Sn2GaY6 (P-62m, #189) was studied in r2SCAN, where its electrons per atom (filled shells, Y 4d) equals 2.0, its band centre from the Fermi level (filled shells, Y 4d) equals -1.43 eV, its electrons per atom (filled shells, Ga 4s) equals 1.2, its band centre from the Fermi level (filled shells, Ga 4s) equals -6.20 eV, its electrons per atom (filled shells, Ga 4p) equals 2.7 and its band centre from the Fermi level (filled shells, Ga 4p) equals -1.46 eV.